formula; space group; system; functional; remark; result
Bi1 Br1 Mn1 Se2; Pnma, #62; (001)-oriented surface, d_slab = 12.7 Å; HSE06; not the ground state; net moment 1.00 μB per atom
As1 Cr1 Te1; P2₁3, #198; (001)-oriented surface, d_slab = 6.3 Å; PBEsol; -; largest spin moment on one atom 2.828 μB
Ge2 Pt1; Fm3̄m, #225; -; MACE-MPA-0 (machine-learned potential); without LO-TO splitting; top optical phonon 161 cm⁻¹
Ge7 Sn5; P3, #143; Al incorporated on the Sn sublattice (Al_Sn) (next to 1 Ge and 3 Sn), 1 of 15 replaced; optB88-vdW; -; density of states within about 0.4 eV of the Fermi level 0.142 states/eV per atom
AgBSe2; -; Ge substituting for B in a sheet, 1 in 8; PBEsol; doubtful; work function 4.95 eV
SnPt2S2Se4; C2/m; sheet, 2 layers; TM; -; calculated band gap 1.14 eV
Bi2 O6 W1; P4₂/mnm, #136; neutral H in an interstitial position (Hᵢ), 36-atom cell, chemical potentials of the pure elements; r2SCAN+D3(BJ); -; defect formation energy 2.04 eV
Au2 Br1 I1; Cmme, #67; Co incorporated on the Au sublattice (Co_Au) (6-fold site), 1 of 16 replaced; rVV10; -; substitution energy 1.03 eV
Al12 Mo1; Im3̄, #204; Nb incorporated on the Mo sublattice (Nb_Mo), 1 of 4 replaced; r2SCAN; doubtful; substitution energy 0.53 eV
Ir1 Ni2 Rh1; I4̄m2, #119; Au incorporated on the Rh sublattice (Au_Rh), 1 of 9 replaced; PBEsol; -; substitution energy 1.08 eV
Co1 Sn1 Zn1; Ama2, #40; -; TM; -; density of states within about 0.2 eV of the Fermi level 0.561 states/eV per atom
Al2 As1 In3 P4; C2, #5; -; PBEsol; doubtful; "mean electronic relative permittivity 10.25; long-wavelength refractive index (mean over directions) 3.201"
I2 In1; Pnna, #52; (001)-oriented surface, d_slab = 11.0 Å; SG4; doubtful: it includes the strain energy of another functional's geometry; surface energy 0.00 J/m²
Ba4 O12 Ru3 Ti1; R3̄m, #166; K incorporated on the Ba sublattice (K_Ba) (site 2 of 2), 1 of 8 replaced; r2SCAN; -; "lattice constant a 5.713 Å; lattice constant c 28.51 Å; mean distance from the doped site to its 12 nearest neighbours 2.887 Å; change in volume per atom -0.248 %"
Ag1 B1 O2; C2/c, #15; -; r2SCAN; -; calculated smallest direct gap 2.059 eV
Ba5 La1 O6; C2/m, #12; neutral vacancy on the Ba sublattice (V_Ba) (site 3 of 3), supercell of 36 atoms; PBEsol; -; density of states within about 0.4 eV of the Fermi level 0.114 states/eV per atom
cubic BAs; F-43m; Co substituting for B, 1 in 27; PET-OMat-S (machine-learned potential); -; substitution energy 1.73 eV
Cu1 Mg1 P1; P6₃mc, #186; (112̄0)-oriented surface, d_slab = 11.8 Å; rev-vdW-DF2; -; electron affinity 3.33 eV
Al3 As2 Ga5 N6; P3m1, #156; neutral vacancy on the As sublattice (V_As) (next to 4 Ga), 48-atom cell, chemical potentials of the pure elements; PBEsol; -; defect formation energy -2.39 eV
C1 N1 Nb1 Ti1; C2/m, #12; (100)-oriented surface, d_slab = 8.7 Å; vdW-DF3-opt1; -; work function 3.54 eV
chalcopyrite CdSnP2; I-42d; Pt substituting for Sn, 1 in 8; LDA; doubtful: it includes the strain energy of another functional's geometry; substitution energy 0.77 eV
InGa3TeSe3; P1; S substituting for Se (site 6 of 6), 1 in 12; revPBE0; -; "calculated widest gap near the Fermi level 1.688 eV; calculated gap between filled and empty levels 1.688 eV"
Au1 Ba2 Mg1; -; (110) thin film, about 8 Å thick, orientation given in the ordered crystal's axes, with copper in place of the outermost gold; PBEsol; -; work function 2.46 eV
As1 Cd2 Cs1 Rb1 Sb1; P1, #1; -; r2SCAN; -; energy of formation -0.52 eV per atom
Al1 Mo2 W3; Cm, #8; -; HSE06; -; volume 15.5 Å³ per atom
Pb4CdS3Se2; R3m; -; HSE06; -; calculated smallest direct gap 0.977 eV
F1 Se1 Y1; P4/nmm, #129; neutral vacancy on the Y sublattice (V_Y), supercell of 24 atoms; LDA; doubtful; "net spin moment of the cell 0.000 μB; largest spin moment on one atom 0.000 μB"
1T-HfTe2; P-3m1; S substituting for Te, 1 in 18; optB88-vdW; -; density of states within about 0.4 eV of the Fermi level 0.237 states/eV per atom
CuNi2GeO6; R3; -; HSE06; doubtful; largest spin moment on one atom 1.711 μB
Mn1 Si2; I4/mmm, #139; (001)-oriented surface, d_slab = 3.7 Å; BLYP+SOC; -; "density of states within about 0.2 eV of the Fermi level 0.809 states/eV per atom; largest spin moment on one atom 2.452 μB; largest orbital moment on one atom, in size 0.014 μB"
Cr1 Mo2 N4 Ru1; P3m1, #156; -; SevenNet-0 (machine-learned potential); -; energy of formation -0.13 eV per atom
Ge2 Si2 Ti5 W1; Cmmm, #65; -; r2SCAN+SOC; -; density of states within about 0.2 eV of the Fermi level 0.716 states/eV per atom